DFT results

[DD-r²SCANH] Rb2LiVS4 (#70), Ti substituting for vanadium, sublattice concentration 1/4: theoretical gap between the highest occupied and lowest unoccupied levels = 0.000 eV
[PBEsol] Ga4Al3P2As5 (#8), neutral As-on-Ga antisite defect (site 4 of 4), 42-atom host supercell: theoretical gap between the highest occupied and lowest unoccupied levels = 0.483 eV
[HSEsol] stannite Cu2ZnGeSe4 (I-42m): theoretical gap between the highest occupied and lowest unoccupied levels = 0.909 eV
[mBEEF] In3NP2 (#156): theoretical gap between the highest occupied and lowest unoccupied levels = 0.000 eV
[PBEsol] BeHg3Te4 (#38), Bi substituting for Te (next to 1 Be and 3 Hg), sublattice concentration 1/16: theoretical gap between the highest occupied and lowest unoccupied levels = 0.000 eV
[SCAN+rVV10] 2H-MoSe2 (P63/mmc), Ru substituting for Mo, 1 in 8: theoretical gap between the highest occupied and lowest unoccupied levels = 0.000 eV
[N12] Ag4InBi (F-43m), neutral In-on-Bi antisite, 24-atom cell: theoretical gap between the highest occupied and lowest unoccupied levels = 0.000 eV
[PBEsol] La2PtN2 (#139): theoretical gap between the highest occupied and lowest unoccupied levels = 0.000 eV
[HSE06+D3(BJ)] In9Ga3SbSe11 (#143), well-separated dopants: theoretical gap between the highest occupied and lowest unoccupied levels = 0.000 eV
[SCAN+rVV10] HfTiZn2 (#123), neutral Ti-on-Hf antisite defect, 32-atom host supercell: theoretical gap between the highest occupied and lowest unoccupied levels = 0.000 eV
[r²SCAN+D3(BJ)-ATM] half-Heusler TiPtGe (F-43m), Y substituting for Pt, 1 in 8: theoretical gap between the highest occupied and lowest unoccupied levels = 0.000 eV
[LAK] Sn4Ge4SeTe7 (#1), neutral Te-on-Ge antisite defect (site 2 of 4), 32-atom host supercell: theoretical gap between the highest occupied and lowest unoccupied levels = 0.191 eV
[PBEsol] Cd2Hg4S3Se3 (#8), As substituting for Se (site 1 of 3), As doping level: 16.7%: theoretical gap between the highest occupied and lowest unoccupied levels = 0.000 eV
[vdW-DF2] Sn3GeSi6 (Cm), neutral Si vacancy (site 6 of 6), 30-atom cell: theoretical gap between the highest occupied and lowest unoccupied levels = 0.000 eV
[MS2] LiSeAsS (Cm), Si substituting for As, 25% Si: theoretical gap between the highest occupied and lowest unoccupied levels = 0.000 eV
[OFR2] Cu2HgSiSe4 (Pmn21), Bi substituting for Cu, 1 in 8: theoretical gap between the highest occupied and lowest unoccupied levels = 0.000 eV
[HSE06] alpha-V2O5 (Pmmn), Cu substituting for V, 1 in 8: theoretical gap between the highest occupied and lowest unoccupied levels = 1.783 eV, cell spin magnetic moment = 2 μ_B, maximum spin magnetic moment on a single atom = 1.324 μ_B
[DD-RSH-CAM] ferroelectric LN (#161), Cr substituting for Nb, sublattice concentration 1/8: theoretical gap between the highest occupied and lowest unoccupied levels = 3.569 eV, cell spin magnetic moment = 1 μ_B, maximum spin magnetic moment on a single atom = 1.322 μ_B
[HSE06+D3(BJ)] W4MoS10 (R3m), P substituting for S (site 5 of 10), 1 in 30: theoretical gap between the highest occupied and lowest unoccupied levels = 0.000 eV
[PBEsol] Cu2ZnSiS2Te2 (Fmm2): theoretical gap between the highest occupied and lowest unoccupied levels = 0.096 eV
[LDA] MgCuP (#129): theoretical gap between the highest occupied and lowest unoccupied levels = 0.000 eV
[r2SCAN] chalcopyrite copper indium sulfide (#122), Bi substituting for S, sublattice concentration 1/16: theoretical gap between the highest occupied and lowest unoccupied levels = 0.000 eV
[HSE06] Pb3SnSe3Te (P4mm) (remark: doubtful: the k-points may have missed a band edge, or a crossing of bands): theoretical gap between the highest occupied and lowest unoccupied levels = 0.138 eV
[HSE06] 2H-tungsten telluride, Zr substituting for W, sublattice concentration 1/8: theoretical gap between the highest occupied and lowest unoccupied levels = 0.000 eV